Formula  Symmetry  Functional  Modulus of rigidity [GPa]  Modulus of elasticity in tension [GPa]
ZrTaC2  R-3m  DFT-LDA  216  522
NiB  Pnma  r2SCAN meta-GGA  123  321
Ba2Ti3TaAs4O2  Cmmm  r2SCAN meta-GGA  44  111
CsLa8Au2Sn2As5Te2  R-3m  r2SCAN+rVV10  31  79
NiRh2O6  P42/mnm  r2SCAN meta-GGA  71  194
K2Ge2SiO7  P21  r2SCAN+rVV10  36  90
Cu17Au5Bi2  I4/mmm  r2SCAN meta-GGA  32  86
ReBeCN  P63mc  r2SCAN meta-GGA  194  479